Hf$_{4}$Si$_{3}$GeO$_{16}$ (P-43m) by PBEsol (remark: doubtful: it includes the strain energy of another functional's geometry) -> mixing energy relative to HfSiO$_{4}$ and HfGeO$_{4}$ in the F-43m structure 2.036 meV per atom
Hf$_{4}$SiGe$_{3}$O$_{16}$ (P-43m) by PBEsol (remark: doubtful: it includes the strain energy of another functional's geometry) -> mixing energy relative to HfSiO$_{4}$ and HfGeO$_{4}$ in the F-43m structure 1.721 meV per atom